DFT results

GGA-PBEsol run on Cs₂Se₃ (space group #36), constrained to the Cs₂Te₃ lattice finished: S-wave velocity of the polycrystalline material = 0.973 km s⁻¹, Debye temperature from elastic wave velocities = 90.69 K
GGA-PBE run on TiZrGe (space group Cmcm) finished: S-wave velocity of the polycrystalline material = 3.131 km s⁻¹, Debye temperature from elastic wave velocities = 392.7 K
GGA-PBEsol run on ScTaO₄ (space group #30) finished: S-wave velocity of the polycrystalline material = 3.275 km s⁻¹, Debye temperature from elastic wave velocities = 483.0 K
GFN1-xTB (tight binding) run on InN (space group #216) finished: S-wave velocity of the polycrystalline material = 2.235 km s⁻¹, Debye temperature from elastic wave velocities = 287.7 K [expt.: InN (wurtzite, P63mc): Debye temperature 660 K (calorimetric, calorimetry)]
GGA-PBEsol run on Al5PAs3Sb (space group R3m) finished: S-wave velocity of the polycrystalline material = 3.229 km s⁻¹, Debye temperature from elastic wave velocities = 373.4 K
GGA-PBE run on LiAgCl₂ (space group #31) finished: S-wave velocity of the polycrystalline material = 1.356 km s⁻¹, Debye temperature from elastic wave velocities = 157.8 K
GFN1-xTB (tight binding) run on GeSi₁₃ (space group #160) finished: S-wave velocity of the polycrystalline material = 4.419 km s⁻¹, Debye temperature from elastic wave velocities = 521.4 K
PET-OMat-S (machine-learned potential) run on CuPt-ordered In₀.₅Ga₀.₅As finished: S-wave velocity of the polycrystalline material = 2.333 km s⁻¹, Debye temperature from elastic wave velocities = 258.3 K
SevenNet-0 (machine-learned potential) run on KNaGa₂O₄ (space group #2) finished: S-wave velocity of the polycrystalline material = 3.236 km s⁻¹, Debye temperature from elastic wave velocities = 472.7 K
PET-OMAD-S (machine-learned potential) run on ScInAlN₃ (space group #12) finished: S-wave velocity of the polycrystalline material = 4.512 km s⁻¹, Debye temperature from elastic wave velocities = 675.8 K
GGA-PBEsol run on PtAgCuAl (space group #47) finished: S-wave velocity of the polycrystalline material = 2.094 km s⁻¹, Debye temperature from elastic wave velocities = 290.2 K
PET-MAD-S 1.6 (machine-learned potential) run on Si finished: S-wave velocity of the polycrystalline material = 4.923 km s⁻¹, Debye temperature from elastic wave velocities = 596.6 K [expt.: transverse speed of sound 5.35 km/s (298 K, isotropic average from elastic moduli), Debye temperature 658 K (diamond)]